Q: What does harmonic transition-state theory on rev-vdW-DF2 give for the elementary step CH2C(CH2)C(CH2)CH2* → CH2C(CH)C(CH2)CH2* + H* on the Ru/Si-terminated (110) surface of RuSi in the CsCl structure type (remark: this method missed its lab check on barriers)?
A: The log10(k1/s⁻¹), forward step, T = 200 °C is 3.5, the log10(k1/s⁻¹), forward step, T = 300 °C is 5.1, the log10(k1/s⁻¹), forward step, T = 400 °C is 6.2 and the base-10 logarithm of the per-site reverse rate constant in s⁻¹ at 300 °C and unit coverages is 8.9.

Task: estimate the a collision-limit estimate on ωB97M(2)//PBE0-D3(BJ) result for the gas-phase reaction SnMe3(NCO) → SnMe3 + NCO (remark: not checked against measurements).
Answer: log10 of the upper limit to the high-pressure-limit rate constant (s⁻¹) at 200 °C -28.0, log10 of the upper limit to the high-pressure-limit rate constant (s⁻¹) at 300 °C -20.0 and log10 of the upper limit to the high-pressure-limit rate constant (s⁻¹) at 400 °C -14.3

Q: What does ωB97M-V/SMD//B3LYP-D4 with 12 explicit outer waters plus a DLPNO-CCSD(T) correction found without them give for the loss of H⁺ from the neutral complex [ReO3Cl(H2O)2] to give [ReO3Cl(OH)(H2O)]⁻ in water (remark: the same calculation in ωB97M-V/SMD missed its lab check; the method's mean absolute error on like measurements is 1.9 log units; a species may have a lower form)?
A: The ionisation constant pKa at 25 °C is 5.4.

Task: estimate the RPBE-D3//r2SCAN+rVV10 result for O2 adsorbed on the β-Si3N4(0001) surface bearing 6.0 F and 6.0 NH groups per nm² (molecular adsorption, coverage 0.67 nm⁻²) (remark: not checked against measurements).
Answer: E_slab+ads − E_slab − E_ads,free -0.12 eV

Task: estimate the r2SCAN+rVV10 result for free-standing 1T-SnSe2 monolayer with Si at the Sn site (remark: such values missed their lab check).
Answer: (2+/0) defect level above the top of the valence band -0.20 eV, (2+/0) defect level below the bottom of the conduction band 1.31 eV and absolute (+2/0) transition level (vacuum level = 0) -6.54 eV

Q: What does r2SCAN give for the +2 charge state of a peroxide created by self-trapping of holes in a-In-Ga-O (In-to-Ga ratio of 3 to 1) (residing within a few Å of oxygen at the upper edge of the valence band, initially bound to indium at 2.01, 2.09 and 2.11 Å, EF at the bottom of the conduction band, relative to the film without defects) (remark: a learned potential made the glass; not checked against measurements, and a related check on crystals missed; one site in one model)?
A: The E_form, charge state +2 is 2.16 eV.

Q: What does rev-vdW-DF2 give for SiH2N(CH3)2 on Si-terminated h-MoSi2(10-11) (remark: the surface itself rearranges; some starts fell apart, so it may be short-lived)?
A: The shortest N–Si bond length between adsorbate and surface is 1.92 Å, the shortest Si–Mo bond length between adsorbate and surface is 2.52 Å, the shortest Si(adsorbate)–Si(surface) bond length is 2.83 Å, the shortest H–Mo bond length between adsorbate and surface is 1.79 Å, the C–N bond distance in the adsorbate is 1.49 Å and the N–Si bond distance in the adsorbate is 1.99 Å.

Task: estimate the transition-state theory with Eckart tunneling on r2SCAN-D4//ωB97X-D3(BJ) result for the vapor-phase conversion of RhCl(PF3) into Rh(SiH2Cl)Cl2(PF3) via SiH2Cl2 oxidative addition (remark: the same calculation in ωB97M-V missed its lab check on rates; in ωB97M-V at 300 °C it's limited by collisions, so only an upper bound; needs a change of spin, so may be far slower; overstated, as the saddle lies below the reactants; may be far slower at low pressure).
Answer: log10 k_HPL (singlet pathway, T = 100 °C, k in cm³/molecule/s) -9.6, log10 k_HPL (singlet pathway, T = 200 °C, k in cm³/molecule/s) -9.5, log10 k_HPL (singlet pathway, T = 300 °C, k in cm³/molecule/s) -9.5 and log10 k_HPL (singlet pathway, T = 400 °C, k in cm³/molecule/s) -9.5

Task: estimate the RPBE on rescaled r2SCAN geometries result for an isolated 2.2 nm thick (111) slab of elemental rhodium (Fm-3m, #225) (10-atomic-layer film with current flowing along [10-1] at 300 K) (remark: not checked against measurements; functionals differ widely on its moments).
Answer: ballistic conductance per unit width G/W 52.3 G₀/nm, area-specific ballistic conductance G_bal/A 1.82 ×10¹⁵ S/m², ballistic conductance per area normalized to the bulk value 0.805 and conductivity relative to bulk at the same constant relaxation time 0.647

Task: estimate the optB88-vdW//rev-vdW-DF2 result for the reaction CpH* → (Cp)* + H* on Sc/Si-terminated ScSi(010) (axes c < a < b) (remark: not checked against measurements).
Answer: reaction energy with each species adsorbed separately -1.03 eV

Task: estimate the a mean-field microkinetic model on r2SCAN+rVV10//rev-vdW-DF2 (worse than guessing on published processes) result for thermal ALD of Al3Ti on Al-terminated Al3Ti(110) from Ti(N(CH3)2)3Cp, then Al(CH3)3, then H2 (doses: 10 Pa for 2 s then 100 Pa for 10 s then 100 Pa for 10 s, with 5 s purges) (remark: this model missed its lab check; the model has no sink for the precursor's carbon, so any that stays limits growth; saturation is unsure, as dense layers rebuild the surface; no growth of Al3Ti, with solid AlN favoured; that may be false, as this functional puts deposition too far uphill; the co-reactant alone keeps depositing its own metal).
Answer: net growth per cycle (GPC) of Al at 300 °C 0.74 atoms/nm² and net growth per cycle (GPC) of Ti at 300 °C 0.00 atoms/nm²

Q: What does LAK on r2SCAN geometries give for an O atom (bonded to 2 In and 2 Zn; 3.24 Å from the defect) at an O vacancy holding one H (charge +1; as H on metal; the missing O was bonded to 1 In, 1 Ga and 1 Zn; nearest metals Ga at 1.9 Å, Zn at 2.3 Å, In at 2.6 Å, Zn at 3.0 Å and In at 3.5 Å) in amorphous phase of In-Ga-Zn-O with 4:2:3 cation stoichiometry (remark: such values missed their lab check; a learned potential made the glass)?
A: The ¹⁷O quadrupole coupling constant (C_Q) is -2.43 MHz.

Task: estimate the PBEsol result for GaN (wurtzite), Sc content 25% of cation sites ((0001) film, +2% biaxial strain, one Ga36Sc12N48 SQS) (remark: not checked against measurements).
Answer: c-axis longitudinal speed of sound under open-circuit conditions 6.88 km s⁻¹

Q: What does r2SCAN give for interstitial C in corundum (aluminum(III) oxide) (total magnetization (μB): 0 for q = +2, 1 for q = +1, metastable minimum for q = +2) (remark: the same atoms are lower as another defect; one charge is never the lowest (negative U))?
A: The mass-weighted structural difference ΔQ = (Σ mi ΔR_i²)^½ between charge states +2 and +1 is 3.24 amu^½ Å and the maximum atomic displacement between charge states +2 and +1 is 0.52 Å.

Q: What does rev-vdW-DF2 give for (CH3)3CNH2 adsorbed on Si-terminated TaSi2(10-12)?
A: The shortest N–Si bond length between adsorbate and surface is 2.04 Å, the C–C bond length in the adsorbate is 1.53 Å and the C–N bond distance in the adsorbate is 1.51 Å.

Task: estimate the r2SCAN+rVV10 result for a surface Cu atom (bonded to 9 Cu, and to N of the adsorbate; 0.1 Å above the adsorbate-free surface's top heavy atom) beside intact adsorbed aniline on pristine copper (111) substrate (at a coverage of 1.14/nm²).
Answer: d_min(Cu–Cu) 2.51 Å, longest Cu–Cu bond 2.58 Å and surface–adsorbate Cu–N bond length 2.21 Å